First-principles data

Formula & Symmetry & System & Functional & Result \\
\hline
Al$_{4}$GaP$_{5}$ & Imm2 & point defect $\mathrm{C_{P}}$, 4d site at (0, 0.3, 0.75) & HSE06 & acceptor ionization energy (0/1-) 0.07 eV; trap depth E$_{c}$ − E$_{t}$ (0/1-) 2.20 eV \\
Li$_{8}$N$_{2}$Te & I4$_{1}$md & point defect $\mathrm{Eu_{Li}}$, crystallographic site 8b, atomic coordinates (0, 0.15, 0.18) & r2SCAN with HSE06 band edges & trap level E$_{t}$ − E$_{v}$ (2+/1+) 0.93 eV; trap depth E$_{c}$ − E$_{t}$ (2+/1+) 2.45 eV; trap level E$_{t}$ − E$_{v}$ (1+/0) 3.13 eV; donor ionization energy (1+/0) 0.26 eV \\